Calculated properties

r2SCAN run on tetragonal ZrSc3Au4 (space group #107) (remark: doubtful: the cell and its end members may not have kept one structure) finished: energy of mixing from ZrAu and ScAu in the P4/nmm structure = 43.80 meV/atom